Computed values

formula  space group  method  result
LiCa2Pt2  Immm  DFT-r2SCAN  r2SCAN resistivity of a square wire of width 8 nm at room temperature 11.9 μΩ·cm
Lu2Mg2Ir  I4/mmm  r²SCAN+rVV10  formation energy per atom -0.46 eV/atom